the aqueous equilibrium [Ti(H3SiO4)(OH)3(H2O)2] + H4SiO4 ⇌ [TiO(H3SiO4)2(H2O)2] + 2 H2O, ligand, in any protonation state: silicate by r2SCAN-D4/SMD//B3LYP-D4 with 12 explicit outer waters (remark: not checked against measurements, and ωB97M-V/SMD's mean absolute error on binding constants is 1.8 log units) -> decadic logarithm of Keq at 25 °C 4.3
beta-Si3N4 (space group P63/m), Fe on Si's site, charge -2, spin 2, about Cs symmetry, nucleus: Si with 4 N at 1.65 to 1.75 Å, 2.99 Å from the atom with the most spin by DD-PBE0 on HSE06 geometries -> Voronoi spin population of the atom 0.008 electrons
the reaction NH2* + O* → NH* + OH* on N-terminated ε-TaN(10-11) by harmonic transition-state theory on r2SCAN+rVV10//rev-vdW-DF2 (remark: the same calculation in rev-vdW-DF2 missed its lab check on barriers; the barrier may be too low, as DFT didn't follow the whole path; a much lower path may exist) -> lg(kf/s⁻¹) at 200 °C, site-normalised, unit coverages -0.7, lg(kf/s⁻¹) at 300 °C, site-normalised, unit coverages 1.6, lg(kf/s⁻¹) at 400 °C, site-normalised, unit coverages 3.3, log10 of the backward rate constant in site⁻¹ s⁻¹ at 300 °C and unit coverages 5.3
SiO₂(101) (α-cristobalite) with a surface hydroxyl density of 4.9 nm⁻² in the form of single silanols, etch step (*NH)2(*O)SiF + HF(g) → (*NH)(*O)SiF2···*NH2 (HF adding across the Si-N back bond; NH in place of two of the site's O neighbours), 1.63 nm² cell by HSE06-D3(BJ)//r2SCAN+rVV10 (remark: r2SCAN+rVV10 missed its lab check on barriers; a lower path may exist) -> energy barrier from the adsorbed state 0.96 eV, ΔETS (relative to the separated reactants) 0.43 eV, activation energy of the reverse reaction 0.72 eV
isolated neutral H–Te atom pair, lowest electronic state found, the interaction energy over the bare nuclei's repulsion by scalar-relativistic r2SCAN (remark: not checked against measurements) -> screening function of the repulsive pair potential at 0.05 Å 0.647, screening function of the repulsive pair potential at 0.07 Å 0.565, screening function of the repulsive pair potential at 0.1 Å 0.469, screening function of the repulsive pair potential at 0.125 Å 0.405, screening function of the repulsive pair potential at 0.15 Å 0.355, screening function of the repulsive pair potential at 0.2 Å 0.283
amorphous indium gallium zinc oxide with an atomic ratio of In:Ga:Zn = 1:1:2, O atom (bonded to 2 Ga and 1 Zn; 3.86 Å from the defect) at interstitial H (charge -1; as a hydroxyl; nearest metals Zn at 2.4 Å, Zn at 2.5 Å, In at 2.7 Å, Zn at 2.8 Å and Zn at 3.3 Å) by HSE06 on r2SCAN geometries (remark: such values missed their lab check; a learned potential made the glass; metals trap two of the electrons, and in HSE06 such forms are almost never as stable as charge +1; includes a lasting rearrangement of the glass) -> ¹⁷O QCC (C_Q) 5.71 MHz
complexation reaction [Sr(H₂O)₉]²⁺ + F⁻ → [SrF(H₂O)₇]⁺ + 2 H₂O in water by r2SCAN-D4/SMD//B3LYP-D4 with 12 explicit outer waters (remark: the same calculation in ωB97M-V/SMD missed its lab check; the method's mean absolute error on like measurements is 1.9 log units) -> base-10 logarithm of the binding constant K at 25 °C 3.9
gas-phase reaction MoCpMe(CO)3 → MoCpMe(CO)2 + CO by a collision-limit estimate on r2SCAN-D4//PBE0-D3(BJ) (remark: not checked against measurements) -> log10 of an upper bound on the high-pressure rate constant in s⁻¹ at 200 °C -1.3, log10 of an upper bound on the high-pressure rate constant in s⁻¹ at 300 °C 2.1, log10 of an upper bound on the high-pressure rate constant in s⁻¹ at 400 °C 4.5